{"compound": "Zr₅Se₄", "space_group": "I4/m", "method": "DFT (PBEsol)", "density of states N(E) averaged over approximately EF ± 0.2 eV [states/eV per atom]": 0.643}